Calculated properties

Crystal & System & Functional & Remark & Result \\
\hline
MoO(OH)Br2 adsorbed on Mo/N-terminated β-Mo2N(001) & - & optB88-vdW//rev-vdW-DF2 & the same calculation in rev-vdW-DF2 missed its lab check & E_form using solid Mo and HBr, H₂O and H₂ gases as references -6.15 eV \\
MoH2(cyclo[CCHCHCHCH])Cp adsorbed on Si-terminated Mo5Si3(110) & - & optB88-vdW//rev-vdW-DF2 & the same calculation in rev-vdW-DF2 missed its lab check & energy of formation from Mo(s), CH₄(g) and H₂(g) 9.87 eV \\
CNH on the Si-terminated (111) surface of NiSi₂ & - & RPBE//rev-vdW-DF2 & the same calculation in rev-vdW-DF2 missed its lab check & E_form (ref. CH₄(g), NH₃(g), H₂(g)) 3.21 eV \\
(CH₃)₃CN on Mo(110) with 7.1 preadsorbed Cl atoms per nm² & slab area 1.12 × 10⁻¹⁴ cm² per cell & rev-vdW-DF2 & this method missed its lab check on clean surfaces & E_form (ref. CH₄(g), NH₃(g), H₂(g)) 1.92 eV; change in E_ads with respect to the pristine surface (positive = less strongly bound) 1.25 eV \\
adsorbed ScI on Al/Sc-terminated Al₃Sc(111) & - & r²SCAN+rVV10//rev-vdW-DF2 & the same calculation in rev-vdW-DF2 missed its lab check & energy of formation from Sc(s), HI(g) and H₂(g) -2.54 eV \\
SiCl₃/MoSi₂(101̄1) (hexagonal phase, Si termination) & - & optB88-vdW//rev-vdW-DF2 & the same calculation in rev-vdW-DF2 missed its lab check & E_form (ref. HCl(g), SiH₄(g), H₂(g)) -3.21 eV \\
CH2CH adsorbed on Ru(0001) & - & rev-vdW-DF2 & this method missed its lab check & formation energy relative to CH₄(g) and H₂(g) 1.21 eV \\
H interstitial in an amorphous Ga-Zn mixed oxide (Ga:Zn = 1:2 by moles of metal) & mean over 3 sites with 1 Ga around the site, Fermi level at the conduction band minimum, against ½H2 & DFT-HSE06 & a learned potential made the glass; not checked against measurements & formation energy of the defect with charge -1 (non-hydride configurations excluded at charge -1) 0.51 eV \\
N dopant at the O site of amorphous In-Zn-O with cation ratio In:Zn = 1:2 & O site originally coordinated by three Zn (1.92, 1.99, 2.08 Å) and one In (2.10 Å), EF at the CBM, referenced to ½N₂ and ½O₂ & HISS & a learned potential made the glass; not checked against measurements, and a related check on crystals missed; one site in one model & E^f (q = +1) 5.18 eV; E^f (q = -1) 3.64 eV \\
N₂ as a molecular interstitial in an amorphous oxide with cation composition In:Zn = 1:5 & at a site next to a void, relaxing in charge state 0 to molecular N₂ with one N not bonded to any metal and the other bonded to Zn at 2.21 Å, Fermi level at the CBM, relative to N₂ gas & DD-PBE0 & a learned potential made the glass; not checked against measurements; without dispersion; one site in one model & E^f (q = 0) 1.69 eV \\
single N-for-O substitution in an amorphous oxide with cation composition In:Ga:Zn = 2:1:1 & O site originally coordinated by Ga (1.87 Å) and two In (2.10, 2.25 Å), EF at the CBM, referenced to ½N₂ and ½O₂ & DFT-HSE06 & a learned potential made the glass; not checked against measurements, and a related check on crystals missed; a single hole may be bound too weakly; one site in one model & E^f (q = 0) 4.50 eV \\
RhCl on Rh(211) with 3.7 preadsorbed Cl atoms per nm² & slab area 1.07 × 10⁻¹⁴ cm² per cell & r²SCAN+rVV10//rev-vdW-DF2 & the same calculation in rev-vdW-DF2 missed its lab check on clean surfaces; the slab's lower magnetic state isn't used & energy of formation from Rh(s), HCl(g) and H₂(g) -1.00 eV; change in E_ads with respect to the pristine surface (positive = less strongly bound) 0.38 eV \\
peroxide defect formed by hole self-trapping (charge state +2) in amorphous In-Ga-Zn-O (In:Ga:Zn = 4:2:3) & localized within a few Å of an O site at the valence band maximum, originally coordinated by one Zn (1.91 Å) and two In (2.11, 2.12 Å), Fermi level at the CBM, referenced to the defect-free film & HISS & a learned potential made the glass; not checked against measurements, and a related check on crystals missed; one site in one model & E^f (q = +2) 4.05 eV \\
Ru(CH3NC(CH3)NCH2) adsorbed on Ru/Si-terminated CsCl-type RuSi(110) & - & rev-vdW-DF2 & this method missed its lab check & E_form using solid Ru and CH₄, NH₃ and H₂ gases as references 4.96 eV \\
single F-for-O substitution in a low-density model of amorphous InGaZnO₄ at 5.24 g/cm³ & ½F₂ and ½O₂ reservoirs, electron chemical potential at the CBM, O site with Ga/Zn/In bonds of 1.83/1.98/2.05 Å in the defect-free cell & DD-PBE0 & a learned potential made the glass; not checked against measurements; one site in one model; includes a lasting rearrangement of the glass & E^f (q = -1) -0.83 eV \\
CCHCCHCO on Co(0001) & - & r²SCAN+rVV10//rev-vdW-DF2 & the same calculation in rev-vdW-DF2 missed its lab check; its magnetic state may differ from rev-vdW-DF2's & E_form (ref. CH₄(g), H₂O(g), H₂(g)) 7.48 eV \\